First-principles data

According to ωB97M-V/SMD//B3LYP-D4 with no outer waters, the reaction of [Cu(H2O)6]²⁺ with NH3 in water to give [Cu(NH3)(H2O)4]²⁺ and 2 H2O (remark: this method missed its lab check; the method's mean absolute error on like measurements is 8.1 log units) has a binding constant expressed as log10 K at 25 °C of 7.4 and a standard reaction free energy ΔG° at 25 °C of -42.1 kJ/mol. At the HISS level, interstitial H near the interface of amorphous SiO2 on amorphous InGaZnO4 (4.0 Å into the amorphous InGaZnO4 from interface 2, bonded to 1 O at charge +1, bonded to 1 Ga at charge -1, Fermi level at the VBM of amorphous InGaZnO4, against H2 molecules) (remark: one site in one model; its depth differs with its charge; not checked against measurements) shows an E_f (q = +1) of -3.88 eV.